DFT results

According to DFT (r2SCAN), tetragonal LaY2AlO (P4/mmm) has a mean Bader basin volume (La) of 24.6 Å³, a mean Bader basin volume (Y) of 19.0 Å³, a mean Bader basin volume (Al) of 38.2 Å³ and a mean Bader basin volume (O) of 12.5 Å³.

At the DFT (r2SCAN) level, orthorhombic La3AuGe3 (Imm2) shows a mean Bader charge (La) of 1.41 e, a mean Bader charge (Au) of -1.20 e and a mean Bader charge (Ge) of -1.01 e.